CaYIr intermetallic (space group No. 12) by DFT (r2SCAN) => volume 26.6 Å³ per atom
Hf3TaNi12 intermetallic (space group No. 123) by DFT (r2SCAN) => mean interband ε2 from 800 to 2500 nm 18
Ba2MgAg4Sn3 intermetallic (space group No. 115) by DFT (r2SCAN) => mean Bader charge (Ba) 1.27 e, mean Bader charge (Mg) 1.37 e, mean Bader charge (Ag) -0.74 e, mean Bader charge (Sn) -0.31 e
lanthanum magnesium nickel oxide La2MgNiO6 (space group No. 148) by r2SCAN+U => electron effective mass 1.40 electron masses